First-principles data

the Mo2AlGe3(0001) surface (P3212) was studied in r²SCAN, where its surface energy equals 1.88 J/m².